formula & system & functional & remark & result \\
\hline
S impurity at a Σ19 [1$\bar{1}$0](331) symmetric tilt GB in fcc Cu & one impurity atom per 1.11 nm² & r²SCAN & only its sign was checked against measurements & Rice-Wang change in the work of separation per solute atom (negative if embrittling) (solute at its most stable site on either fracture surface) -1.86 eV; change in the work of separation per area (solute at its most stable site on either fracture surface) -0.27 J/m² \\
Zr segregated at the Σ5 (210)[001] symmetric tilt grain boundary in bcc Mo & one impurity atom per 0.89 nm² & RPBE & only its sign in r2SCAN was checked against measurements & Rice-Wang change in the work of separation per solute atom (negative if embrittling) (solute left where the cleavage finds it) -0.28 eV \\
Cl impurity in the Σ7 (0001) twist GB of hcp Ru & one impurity atom per 1.33 nm² & RPBE & only its sign in r2SCAN was checked against measurements & Rice-Wang change in the work of separation per solute atom (negative if embrittling) (solute at its most stable site on either fracture surface) -4.89 eV \\
B-for-Si substitution at the (131) twin interface in TiSi$_2$ with the C54 structure & boundary solute density of one atom per 0.73 nm², a, b and c assigned from shortest to longest axis & GGA-PBEsol & not checked against measurements & Rice-Wang change in the work of separation per solute atom (negative if embrittling) (solute at its most stable site on either fracture surface) -0.09 eV \\